Within DFT-r2SCAN, ScHf3V8 [Cm] is found to have a calculated E_gap with SO coupling of 0.00 eV. Within DFT-r2SCAN, NiPt2B [Pnma] is found to have a calculated E_gap with SO coupling of 0.00 eV. Ta3V3Sb2 [R32] was studied in DFT-r2SCAN, where its calculated E_gap with SO coupling equals 0.00 eV. Sn3Bi [Immm] was studied in r2SCAN+rVV10, where its calculated E_gap with SO coupling equals 0.00 eV. Within DFT-r2SCAN, Ca2IrSi2 [P4/mbm] is found to have a calculated E_gap with SO coupling of 0.00 eV. When Hf (phase not stated) is measured, the band gap is 0 eV (a metal, no gap). Hf [P6/mmm] was studied in DFT-r2SCAN, where its calculated E_gap with SO coupling equals 0.00 eV. NiRhCuSn [F-43m] was studied in DFT-r2SCAN, where its calculated E_gap with SO coupling equals 0.00 eV. Nb14WMn [P4/mmm] was studied in DFT-r2SCAN, where its calculated E_gap with SO coupling equals 0.00 eV. Within DFT-r2SCAN, Ta2FePt [P4/mmm] is found to have a calculated E_gap with SO coupling of 0.00 eV. PtV2S6 [C2/m] was studied in DFT-HSE06, where its calculated E_gap with SO coupling equals 0.00 eV. FeSb4O12 [P1] was studied in DFT-HSE06, where its calculated E_gap with SO coupling equals 2.14 eV. Pd2SbTe3 [P-3m1] was studied in DFT-r2SCAN, where its calculated E_gap with SO coupling equals 0.00 eV. Ca2Cu4AuAs3 [P-4m2] was studied in DFT-HSE06, where its calculated E_gap with SO coupling equals 0.00 eV. TaCu5 [P4/mmm] was studied in DFT-r2SCAN, where its calculated E_gap with SO coupling equals 0.00 eV. NiSnSe4 [C2/m] was studied in DFT-HSE06, where its calculated E_gap with SO coupling equals 0.00 eV. Ba2MgReN4 [P21/m] was studied in DFT-HSE06, where its calculated E_gap with SO coupling equals 0.00 eV. Tl3WI2Cl6 [P-1] was studied in r2SCAN+U+rVV10, where its calculated E_gap with SO coupling equals 0.00 eV. Pd5AgSb [P4/mmm] was studied in DFT-r2SCAN, where its calculated E_gap with SO coupling equals 0.00 eV. LaPtCuAl2 [P4/nmm] was studied in DFT-r2SCAN, where its calculated E_gap with SO coupling equals 0.00 eV. BaSrSb2As2 [Pm] was studied in r2SCAN+rVV10, where its calculated E_gap with SO coupling equals 0.00 eV. Within DFT-r2SCAN, Zr6PdSn2 [P-62m] is found to have a calculated E_gap with SO coupling of 0.00 eV. Within DFT-HSE06, ordered HgSb0.5P0.5 [R3m] is found to have a calculated E_gap with SO coupling of 0.00 eV. Pd3Sn2Se2 [R-3m] was studied in DFT-r2SCAN, where its calculated E_gap with SO coupling equals 0.00 eV. Within DFT-r2SCAN, Ni9InSn2 [P4/mmm] is found to have a calculated E_gap with SO coupling of 0.00 eV. Within DFT-r2SCAN, Au7GaAl2 [C2/c] is found to have a calculated E_gap with SO coupling of 0.00 eV. Within DFT-r2SCAN, TbPtSi [Pnma] (remark: 4f levels left out) is found to have a calculated E_gap with SO coupling of 0.00 eV. RhPd2PtSn2 [Pmc2_1] was studied in DFT-r2SCAN, where its calculated E_gap with SO coupling equals 0.00 eV. Within DFT-r2SCAN, Zr10Ir3Pt3 [P-62m] is found to have a calculated E_gap with SO coupling of 0.00 eV. Y4Mg3Bi [R-3m] was studied in DFT-r2SCAN, where its calculated E_gap with SO coupling equals 0.00 eV. BaIr2In8 [C2/m] was studied in DFT-r2SCAN, where its calculated E_gap with SO coupling equals 0.00 eV. Within DFT-HSE06, TaRuAs [P-6m2] is found to have a calculated E_gap with SO coupling of 0.00 eV. La5Ir2 [C2/c] was studied in DFT-r2SCAN, where its calculated E_gap with SO coupling equals 0.00 eV.